Within r2SCAN meta-GGA, NbRh2Al3 [P4/mmm] (-2% biaxial strain in the (001) plane) is found to have an electronic density of states near the Fermi level (within about 0.2 eV) of 0.368 states/eV per atom, a strain energy per atom of 11.26 meV per atom and a mean in-plane normal stress in the tension-positive convention of -6.160 GPa. Within HSE06 hybrid DFT, Ru3W5 [Cmmm, orthorhombic] is found to have an electronic density of states near the Fermi level (within about 0.2 eV) of 0.344 states/eV per atom, a polycrystalline shear modulus in the Voigt-Reuss-Hill approximation of 149.9 GPa, an isotropic Young's modulus in the Voigt–Reuss–Hill (VRH) scheme of 389.8 GPa, a polycrystalline Poisson's ratio ν (Hill average) of 0.300, a polycrystalline longitudinal sound velocity of 5.572 km s⁻¹ and a polycrystalline transverse sound velocity of 2.976 km s⁻¹.